DFT results

With r2SCAN+rVV10, we obtain for a Ti atom (in Cl3Ti; bonded to 3 Cl, and to P of the surface) of the adsorbed product of the step TiCl4 → TiCl3* + Cl* on bare InP(110) (coverage 0.68 per nm²) (remark: the product may have lower forms) a shortest Ti–Cl bond length of 2.16 Å, a Ti-Cl bond length (max) of 2.23 Å, a Ti–P(surf) bond length of 2.34 Å and a height above the topmost non-hydrogen atom of the adsorbate-free surface of 1.6 Å.

Calculations on a Ti atom (in Cl3Ti; bonded to 3 Cl, and to As of the surface) of the adsorbed product of the step TiCl4 → TiCl3* + Cl* on bare GaAs(110) (coverage 0.74 per nm²) with r2SCAN+rVV10 (remark: the product may have lower forms) yield a shortest Ti–Cl bond length of 2.16 Å, a Ti-Cl bond length (max) of 2.22 Å, a Ti–As(surf) bond length of 2.46 Å and a height above the topmost non-hydrogen atom of the adsorbate-free surface of 1.7 Å.